Task: estimate the r²SCAN result for an O atom (bonded to 2 In and 1 Zn; 2.00 Å from the defect) at interstitial H (charge -1; as a hydroxyl; nearest metals Ga at 2.4 Å, In at 2.4 Å, Zn at 2.4 Å, In at 2.7 Å and Ga at 3.4 Å) in InGaZnO4 quenched into the amorphous state at 3 K ps⁻¹ (remark: not checked against measurements; a learned potential made the glass; metals trap two of the electrons, and in HSE06 such forms are almost never as stable as charge +1; includes a lasting rearrangement of the glass; without the cell's charged background, about 0.2 eV higher per unit of positive charge; with the core hole its sign may differ).
Answer: initial-state chemical shift of the O 1s binding energy from its mean in the defect-free film -0.30 eV and initial-state O 1s core-level shift (CLS) from the same atom's binding energy in the pristine structure -0.43 eV